In2N7Sc2Y3 in R-3m, No. 166 by GGA-PBEsol → K_0 182 GPa
Al3Cu2 in P-3m1, No. 164, +2% [11-20] uniaxial strain, lateral dimensions fixed by TM → DOS within ~0.2 eV of E_F 0.257 states/eV per atom, strain energy E_s 2.482 meV/atom, longitudinal stress in uniaxial tension (+) or compression (−) 3.572 GPa
LiAg2In3O6 in C2/m by r²SCAN (remark: doubtful) → average ε_∞ 4.406, polarization-averaged long-wavelength refractive index 2.099
Y2In3Ga3N8 in P3m1, on the lattice of Sc2In3Ga3N8 by DSH → computed minimum direct band gap 2.153 eV
AlGeMn2 in I4mm, No. 107 by GGA-PBEsol → lowest zone-center optical phonon frequency (negative if imaginary) 114.0 cm⁻¹
PtSeSO8 in Cm, +1.6% biaxial strain in the (010) plane, other dimensions held by r²SCAN+D3(BJ) → computed band gap 2.3 eV
CdGaIrRh in F-43m, No. 216 by GGA-PBEsol → ΔH_f -0.2 eV atom⁻¹
Mg2PbSe4 in I-42m by DFT-LDA → lowest zone-center optical phonon frequency (negative if imaginary) 60.89 cm⁻¹